Task: estimate the PBE+D3 result for SiO2 in P6222.
Answer: relative energy vs. the Ima2 polymorph -33.03 meV atom⁻¹

Task: estimate the EAM (force field) result for gamma′-TiCo3.
Answer: lowest optical phonon frequency at Γ (imaginary shown as negative) 175.6 cm-1

Q: What does DFT-PBEsol give for MgGeFe4O8 in F-43m (↑↓↑↓ spin stacking of (001) planes)?
A: The ρ is 5.051 g/cm³ and the mean nearest-neighbour distance is 1.899 Å.

Q: What does PET-MAD-S 1.6 (machine-learned potential) give for TiPtSi2 in Pmn21 (+2% (001) biaxial strain)?
A: The elastic strain energy is 9.106 meV atom⁻¹ and the average in-plane stress (tensile positive) is 4.539 GPa.